First-principles data

* CsRbS in F-43m, #216: PBE ρ 3.20 g/cm3, decomposition energy (negative if stable) 10 meV/atom, cohesive energy Ec 2.53 eV/atom
* AcMgPTe in P21/c: r2SCAN ρ 5.79 g/cm3, decomposition energy (negative if stable) 77 meV/atom, cohesive energy Ec 4.08 eV/atom